| formula | space group | case | functional | remark | result |
|---|---|---|---|---|---|
| one added water molecule (whole or as two hydroxyls) in amorphous In-Zn oxide (In:Zn = 1:1) | - | - | HSE06 hybrid DFT | a learned potential made the glass; not checked against measurements, and a related check on crystals missed | standard deviation over sites beside voids of the energy as two hydroxyls less that as the whole molecule 0.46 eV |
| YAl3N4 | Cm | point defect Mo_Al, ordered compound, not a random alloy, Wyckoff site 2a, 4 × N at d_avg = 1.95 Å | HSE06 hybrid DFT | less sure for a partly filled d or f shell; the host's gap may be too narrow | ε(0/-) − E_v 3.46 eV; E_c − ε(0/-) 0.28 eV |
| monoclinic HfO2 | P2_1/c | point defect Hg_Hf, total spin moment of 1 μB in the +1 charge state and 0 μB in the 0 charge state | HISS | such values missed their lab check | Franck–Condon shift d_FC in charge state +1, from the geometry of charge state 0 0.99 eV; dimensionless Huang–Rhys coupling constant S for the defect relaxing in charge state +1 from its charge 0 geometry 53; effective phonon energy ħΩ in charge state +1, along the +1/0 configuration coordinate 14 meV; Franck–Condon shift d_FC in charge state 0, from the geometry of charge state +1 1.42 eV; dimensionless Huang–Rhys coupling constant S for the defect relaxing in charge state 0 from its charge +1 geometry 78; effective phonon energy ħΩ in charge state 0, along the +1/0 configuration coordinate 15 meV |
| gaseous ZrCl(OH)3 | - | name: chlorotrihydroxozirconium | r²SCAN-D4//ωB97X-D3(BJ) | not checked against measurements | IP_vert 10.36 eV |
| free-standing wurtzite (P6_3mc) GaN(11-20) slab with 10 cation layers | - | with 3 adsorbed HF per face in a 29 Å² surface unit cell | r²SCAN+rVV10 | not checked against measurements; some molecules are loosely bound and turn easily; sensitive to the arrangement of H; the k-mesh can miss a band edge | EA (bulk band edge, higher-vacuum-level surface) 5.48 eV; χ (bulk CBM, lower-E_vac side) 4.22 eV |
| amorphous-phase InGaZnO4 | - | O atom (of a hydroxyl; neighbours Ga at 1.88 Å (which has 4 O), Zn at 2.09 Å (5 O), Zn at 2.25 Å (5 O); H at 0.974 Å; 0.97 Å from the defect) at interstitial H (charge +1; as a hydroxyl; nearest metals Ga at 2.4 Å, Zn at 2.5 Å, Zn at 2.7 Å, Zn at 2.8 Å and Ga at 3.0 Å) | LAK ΔSCF on r²SCAN geometries | a learned potential made the glass; without the cell's charged background, about 0.2 eV higher per unit of positive charge | O 1s binding energy relative to the average for oxygen in the defect-free film 2.05 eV |
| ordered Hf0.5Zr0.5O2 | Pc | point defect Co_Hf, N↑ − N↓ equivalent to 4 μB at q = +1 and 5 μB at q = 0, higher-lying local minimum at q = +1 | HISS | the same atoms are lower as another defect; may be a broken-symmetry spin state; the carrier changes its orbital on the way; the host also self-traps holes; such barriers missed their lab check, and real ones can be far lower | Marcus hole-capture barrier, q = 0 0.03 eV |
| P in place of one Si atom in the top plane of the Ni/Si-terminated NiSi(010) surface | - | axes b < a < c | RPBE on rescaled rev-vdW-DF2 geometries | the same calculation in rev-vdW-DF2 missed its lab check on pure metals; run without spin, though it may be magnetic | E_form(P_Si) with respect to PH3(g) − 3/2 H2(g) and solid Si -0.31 eV; energy change on moving the impurity to this site from an equivalent site 5.0 Å below the surface -0.61 eV |
| Ti(N(CH3)2)Cl2 adsorbed on Al-terminated Al3Ti(110) | - | - | RPBE//rev-vdW-DF2 | the same calculation in rev-vdW-DF2 missed its lab check | energy of formation from Ti(s), CH4(g), NH3(g), HCl(g) and H2(g) -1.36 eV |
| B2 on Al/Rh-terminated RhAl(110) | - | - | RPBE//rev-vdW-DF2 | the same calculation in rev-vdW-DF2 missed its lab check | reaction energy of formation from gaseous BH3 and gaseous H2 -0.11 eV |
| CoCp(CO)2 adsorbed on bare rutile SnO2(110) | - | coverage 0.78 × 10¹⁴ cm⁻², molecular state | r²SCAN+rVV10 | - | surface preparation energy (distortion to the adsorption geometry) 1.72 eV; energy cost of distorting the adsorbate from its free geometry to its adsorbed geometry 1.71 eV; adsorbate-surface interaction energy E_int at the adsorbed geometry -5.23 eV; ΔE_c,nl on adsorption (nonlocal dispersion term) -0.68 eV |
| gas-phase reaction SeH(SiMe3) → Se + SiHMe3 | - | - | ωB97M-V//PBE0-D3(BJ) | not checked against measurements | reaction enthalpy at 298 K 258.8 kJ mol⁻¹; reaction Gibbs free energy at 298 K and 1 bar 226 kJ mol⁻¹; reaction Gibbs free energy at 500 K and 1 bar 204 kJ mol⁻¹; reaction Gibbs free energy at 700 K and 1 bar 182 kJ mol⁻¹ |
| sinoite (Si2N2O) | - | point defect Cu_Si, charge 0, spin 3/2, about C1 symmetry, nucleus: Si with 1 O at 1.61 Å and 3 N at 1.70 to 1.75 Å, 3.11 Å from the atom with the most spin | PBEsol on HSE06 geometries | - | net unpaired spin inside the atomic Voronoi polyhedron 0.011 electrons |
| amorphous In-Ga-Zn oxide (In:Ga:Zn = 5:1:6) | - | Zn atom (bonded to 4 O at 1.92 to 2.06 Å), defect-free, quenched sample 3 | r²SCAN with semicore states | such values missed their lab check; a learned potential made the glass | nuclear quadrupole coupling constant C_Q of ⁶⁷Zn 24.8 MHz |
| pristine Si(001)(2×1) | - | band of the bend of SiH bonded to three Si (2 modes per cell) at the reacting site after the step PH3(g) → PH2* + H* (at the two atoms of one dimer (bare Si and bare Si)), 2.4 nm² surface cell | r²SCAN+rVV10 | the product may have lower forms | intensity-weighted average harmonic wavenumber 622 1/cm; harmonic vibrational frequency upon H-to-D isotopic substitution 458 1/cm |
| gas-phase reaction Al(CH3CH(CH3)O)(CH3)2 + Si(OH)3(Si(OH)3) → Al(Si(OH)3)(CH3)2 + Si(OH)3(OCH(CH3)2) | - | second reactant: a molecular model of an oxygen vacancy, which is an Si-Si bond; surface modeled: silica | ωB97M-V//ωB97X-D3(BJ) | not checked against measurements; another of the model's groups binds in the highest saddle, which may lie too low | enthalpy of the singlet transition state for step 1 of 2 relative to the separated reactants at 298 K -49.6 kJ mol⁻¹ |
| SiMe3F adsorbed on α-cristobalite SiO2(101) with 4.9 single silanols per nm² | - | coverage 0.61 × 10¹⁴ cm⁻², molecular state | r²SCAN+rVV10 | this method missed its lab check | energy of adsorption, negative when adsorption is favorable -0.58 eV |
| bare Ru(0001) surface | - | reaction HfCp(NMe2)3 → C11H22HfN3* + H* (by C-H scission; HfCp(NMe2)3 = (cyclopentadienyl)tris(dimethylamido)hafnium) at a full inhibitor layer of 1,2,4-triazole (bound by triazole → C2H3N3*; 3.8 per nm²), less one molecule per cell,, 1.57 nm² supercell, gas pressure 10 Pa | transition-state theory on optB88-vdW//r²SCAN+rVV10 | not checked against measurements; with estimated vibrations | log10(k/s⁻¹) from the adsorbed state at 250 °C 1.3 |
| amorphous oxide of In and Zn in the atomic ratio 1:3 | - | O atom (bonded to 1 In and 3 Zn at 2.00 to 2.17 Å), quenched structure 2, no defects | r²SCAN with semicore states | such values missed their lab check; a learned potential made the glass | electric quadrupole coupling constant C_Q of the O-17 nucleus 2.98 MHz |
| the reaction BH3* → BH2* + H* on Ir(111) | - | - | harmonic transition-state theory on RPBE//rev-vdW-DF2 | the saddle is mainly another motion than the bond's breaking; further bonds break past the saddle | log10 k_f(200 °C) in s⁻¹ 13.0; log10 k_f(300 °C) in s⁻¹ 13.1; log10 k_f(400 °C) in s⁻¹ 13.1; log10 of the backward rate constant in site⁻¹ s⁻¹ at 300 °C and unit coverages 12.8; log10 of the reactive sticking coefficient at 300 °C 0.0 |
| AlCl3 on unpassivated C54-TiSi2(001) | - | coverage 0.64 per nm², reacted: 3 of its Cl on 1 Ti, its Al on 2 Si and 2 Ti, inserted into a surface bond, and in the surface 2 Si-Si and 2 Si-Ti bonds opened and 1 Si-Ti and 1 Si-Si bonds formed | rev-vdW-DF2 | not checked against measurements; the thin slab distorts; counts from the monomer, though the vapour can be largely dimers; the surface is metastable, as it has a lower form; other products may be lower | reactive adsorption energy relative to the gas-phase molecule (negative = exothermic) -2.97 eV |
| W/o-Hf0.5Zr0.5O2/W stack in short circuit ((001)-oriented Pca2_1 film, (110)-oriented metal) | - | 8 cation planes thick, ordered alloy, bcc W strained to fit the film, abrupt single-domain model, polarization counted from cubic fluorite, with 1/2 O removed for each outermost cation at its top interface | TASK on r²SCAN+rVV10 geometries | not checked against measurements | change in mean electron barrier of both interfaces on polarization reversal (P_up − P_down) -0.53 eV |
| formation of HN(CH3)2* and Ti(NH)* from Ti(N(CH3)2)(NH)* and H* on the N/Ti-terminated (100) facet of TiN | - | - | optB88-vdW//rev-vdW-DF2 | the same calculation in rev-vdW-DF2 missed its lab check; the saddle is only one stage's, and another may be higher; DFT didn't follow the whole path | E_TS − E_IS, with the reactants adsorbed separately as the initial state 1.56 eV |
| Ge-H bond oxidation by H2O2 in water (SiGe cluster model Ge(SiH3)(OH)2-H) | - | single-step oxidation in 1 M etchant, 3 extra water molecules treated explicitly | PBE0-D3(BJ)/SMD//B3LYP-D4 | this method missed its lab check; B3LYP-D4 and ωB97M-V disagree, so the saddle may be misplaced; ωB97M-V's barriers for Ge and SiGe are far above those from measured etch rates | Δ‡G at 25 °C (greatest increase from the reactants or any preceding local minimum) 124.4 kJ mol⁻¹; common logarithm of the transition-state theory (TST) rate per bond per second in 1 molar etchant at 25 °C -9.0 |
| non-crystalline In–Ga–Zn oxide with [In]:[Ga]:[Zn] = 4:1:1 | - | Zn atom (bonded to 4 O; to 5 O without the defect; 2.09 Å from the defect) at an O vacancy (charge +2; the missing O was bonded to 3 In and 1 Zn; nearest metals Zn at 2.1 Å, In at 2.4 Å, In at 2.7 Å, In at 2.8 Å and Ga at 3.2 Å) | r2SCAN meta-GGA | not checked against measurements; a learned potential made the glass; includes a lasting rearrangement of the glass; without the cell's charged background, about 0.2 eV higher per unit of positive charge; with the core hole its sign may differ | ΔE_B(Zn 1s, initial state) with respect to the pristine-film Zn average 0.29 eV; initial-state chemical shift of the Zn 1s XPS binding energy from the same atom's defect-free value 0.42 eV |
| non-crystalline In–Ga–Zn oxide with [In]:[Ga]:[Zn] = 2:1:2 | - | O atom (bonded to 1 Ga and 2 Zn at 1.81 to 1.93 Å), quenched structure 2, no defects | LAK on r²SCAN geometries | such values missed their lab check; a learned potential made the glass | electric quadrupole coupling constant C_Q of the O-17 nucleus 4.27 MHz |
| Ba-doped SrTiO3 perovskite (4 Ba replacing Sr per 8 f.u.) | - | one quasi-random cell, (001) film at +3% biaxial strain, space group Ama2, pseudocubic axes a ≤ b | DFT-LDA | not checked against measurements; for one orientation of the dopants; omits the quantum motion that keeps real SrTiO3 non-polar; includes local shifts around the defects | average polar displacement of Ti along a 0.148 angstrom; average polar shift of Ti in the b direction 0.148 angstrom; polar displacement parallel to c averaged over titanium sites 0.000 angstrom |
| (Li, Al)-codoped w-ZnO with Li on 16.7% and Al on 16.7% of cation sites | - | zero pressure, one Zn32Li8Al8O48 SQS | r²SCAN+rVV10 | not checked against measurements | a 3.183 angstrom; lattice constant c 5.083 angstrom |
| MoO2I2(ads) → MoO2I(ads) + I(ads) on Mo(110) at an O precoverage of 10.7 nm⁻² | - | supercell area of 1.12 nm² | rev-vdW-DF2 | this method missed its lab check on clean surfaces' barriers; the layer rearranges into a higher form than its reference, and a lower one may exist; it may split as it lands; the layer has a lower arrangement that the search missed; the barrier may be far too high, as the path may not begin at the reactant's lowest pose; no saddle was found on the path | forward barrier on the proposed reaction coordinate, measured from the adsorbed reactant 0.42 eV |
| single Zr atom on freestanding 1H-MoS2 monolayer with two adjacent S vacancies in the top S layer | - | binding site reached from above the sheet | r²SCAN+rVV10 | - | Bader effective charge of Zr, positive for electron loss 1.36 e; local magnetic moment on the Zr atom from Hirshfeld partitioning 0.00 Bohr magnetons; spin moment of the whole cell (N↑ − N↓) 0 Bohr magnetons; minimum Zr–Mo separation 2.73 angstrom; minimum Zr–S separation 2.81 angstrom |
| hydroxyl-covered (0001) face of alpha-Al2O3 bearing 15.3 bridged OH groups per square nanometre | - | surface Al atom (bonded to 5 O; 1.4 Å below the adsorbate-free surface's top heavy atom) beside intact adsorbed BCl3, adsorbed at an areal density of 0.73/nm² | r²SCAN ΔSCF on r²SCAN+rVV10 geometries | its lab check passed, but had no case like this; its calibration, in a metal, may not carry over; a bond of the surface opens | Al 2p3/2 XPS binding energy referred to the vacuum level of the surface before adsorption and calibrated to a single measured peak 78.00 eV |
| beta-Si3N4 | P63/m | Mg on Si's site next to a vacancy of N, on the N site with 3 Si neighbours at a mean 1.73 Å, net spin 0 μB at charge -1 and 1 μB at charge -2 | HISS | such values missed their lab check | free-to-bound emission linewidth at 0 K (hole capture in charge state -2) 0.56 eV |